Compound, Space group, System, Theory, Result
monoclinic LiLa2YTa2O8F4, "C2/c, no. 15", -, "r²SCAN with spin-orbit coupling, ΔSCF scaled to measurement", A-band excitation energy of Bi(III) 4.78 eV
Ba2U2O7, Fd-3m, -, r2SCAN, maximum local moment m_max 0.91 Bohr magnetons; saturation magnetic polarisation Js 0.00 T; energy by which FM order is favored over the best competing order -6 meV per magnetic atom
monoclinic CoRuP2, "P21/m, no. 11", temperature: 1600, "PET-MAD, by heating in classical dynamics", lowest temperature at which the thermally averaged structure changes symmetry on heating in MD with a foundation-model potential 250 K
AgHgVO4, Pnma, (010) surface, r2SCAN, surface energy per unit area 0.5 J m-2